Simulation summary

the reaction CH3CH(CH2)CH3* → CH3C(CH2)CH3* + H* on Al-terminated θ-CuAl2(001) precovered with 2.7 (Cp) per nm², 1.83 nm² cell; RPBE//rev-vdW-DF2 (remark: the layer rearranges into a higher form than its reference, and a lower one may exist; it binds differently on the clean surface; the clean surface's cell may differ in width); ΔE_a,app (covered − clean), with gas-phase reference states 1.76 eV
the reaction Si2H6* → SiH3SiH2* + H* on Si-terminated NbSi2(10-12) precovered with 7.8 CH3 per nm², 1.53 nm² cell; optB88-vdW//rev-vdW-DF2 (remark: the same calculation in rev-vdW-DF2 missed its lab check on clean surfaces' barriers; the surface itself rearranges; the layer rearranges into a higher form than its reference, and a lower one may exist; may include a further rebuilding of the surface; only an estimate, as no saddle converged; it binds differently on the clean surface); ΔE_a,app (covered − clean), with gas-phase reference states 0.82 eV